r²SCAN gives Ga$_{2}$O$_{3}$ [C2/m, #12] (β-gallia-type structure, axes b < c < a, β = 104°, in compression along [010], other stresses relaxed) a length of the most stretched Ga–O bond at 10% compressive strain of 2.132 Å.